r2SCAN on HSE06 geometries gives an As atom occupying a Ge lattice site neighboring a N atom occupying an O lattice site in rutile GeO2 (charge +1, spin 1/2, about Cs symmetry, nucleus: Ge with 5 O at 1.85 to 1.94 Å and 1 N at 1.93 Å, 1.93 Å from the atom with the most spin) (remark: the isotropic part lacks core polarization) an isotropic ⁷³Ge hyperfine coupling a of 16.4 MHz and an axial ⁷³Ge hyperfine coupling b (A∥ = a + 2b) of 0.53 MHz.
DD-PBE0 on HSE06 geometries predicts that C on Ge's site next to a vacancy of Ge in diamond-cubic Ge (space group Fd-3m) (at the measured lattice, charge -3, spin 1/2, about Cs symmetry, nucleus: Ge with 4 Ge at 2.45 to 2.46 Å, 5.8 Å from the atom with the most spin, mean of 2 alike) (remark: the isotropic part lacks core polarization) has an isotropic ⁷³Ge hyperfine coupling a of -1.75 MHz and an axial ⁷³Ge hyperfine coupling b (A∥ = a + 2b) of -0.96 MHz.